DFT results

- Al_Si defect coordinated to 1 Ti and 4 Si at site 4 in plane 2 of Si/a-Ti$_{0.50}$Si$_{0.50}$ junction sample 4: r2SCAN (VASP, relaxed, force limit: 0.01) E$_{seg}$ (bulk → site) -0.997 eV, change in n-type Schottky barrier height 0.245 eV, volume increase due to the dopant 0.233 Å^3
- Sb_Si defect coordinated to 2 Ti and 3 Si at site 3 in plane 2 of Si/a-Ti$_{0.50}$Si$_{0.50}$ junction sample 23: r²SCAN volume increase due to the dopant 9.30 Å^3, residual energy E$_{res}$ after removing the dopant 0.00070 eV, absolute residual volume change after dopant removal 0.076 Å^3